Computed values

hexagonal SnMoS2Se2 in No. 187, (0001) in-plane biaxial strain of +2% / LDA (remark: without LO-TO splitting) / highest zone-center phonon: 350 cm-1
MnI2 in P-3m1, at 8 GPa / LDA+U (remark: not the ground state) / largest spin moment on one atom: 4.447 μB [experiment: MnI2 (trigonal, P-3m1) at ambient pressure: ordered moment = 4.6 μB (for Mn, 1.3 K)]
orthorhombic BiAs3Se2Te4 in No. 44 / MACE-MPA-0 (machine-learned potential) / formation energy: 0.02 eV/atom
Ag2HfMoF12 in Cmmm / rev-vdW-DF2 (remark: doubtful; without LO-TO splitting) / highest zone-center phonon: 696 cm-1
NbZrC in P3m1 / SevenNet-l3i5 (machine-learned potential) / volume: 15.8 Å³/atom
trigonal In5SbSe2Te7 in No. 156 / r2SCAN+D3(BJ) / volume: 30.2 Å³/atom
TiW2NbSi4 in Pmm2 / PBE / formation energy: -0.24 eV/atom
W2VS4Se2, 2D slab / r2SCAN / magnetic moment: 0.10 μB/atom